Computed values

monoclinic GaIn₇P₇Sb in Cm, monoclinic, neutral vacant In site (VIn) (site 5 of 7), 32-atom cell | AM05 (remark: doubtful: the moment doesn't fit the electron count, so bands are partly filled on this k-mesh) | total spin moment per cell 1.556 Bohr magnetons | largest atomic spin magnetic moment 0.202 Bohr magnetons